Calculated properties

TlGeON [Pca2_1, orthorhombic] was studied in r2SCAN+rVV10, where its Tl 6s PDOS per atom integrated over occupied states equals 1.7, its occupied Tl 6s band center relative to the valence band maximum equals -3.10 eV, its Tl 6p PDOS per atom integrated over occupied states equals 0.8, its occupied Tl 6p band center relative to the valence band maximum equals -2.70 eV, its Ge 4s PDOS per atom integrated over occupied states equals 0.7 and its occupied Ge 4s band center relative to the valence band maximum equals -8.53 eV.

Ti8CO4 [P-4m2] was studied in r2SCAN, where its ε″ (interband, 0.5 eV) equals 88, its ε″ (interband, 0.75 eV) equals 59, its ε″ (interband, 1 eV) equals 46, its ε″ (interband, 1.25 eV) equals 34, its ε″ (interband, 1.5 eV) equals 28 and its ε″ (interband, 2 eV) equals 21.